Computed values

low-cristobalite SiO2 (101) facet terminated by single silanols at 4.9/nm², C atom (in C7H9O2Si; bonded to H and 2 C; one of 5 alike) of the adsorbed product of the step O-SiPh(OMe)2* + H2O → O-SiPh(OH)(OMe)* + MeOH (earlier: SiPh(OMe)3 binds at O-H and loses OMe as MeOH), surface coverage 0.61 nm⁻² / HSE06 ΔSCF on r2SCAN+rVV10 geometries (remark: its lab check passed, but had no case like this; the product may have lower forms) / C 1s BE (vs. E_vac of the adsorbate-free surface, one-point calibration to experiment) 290.28 eV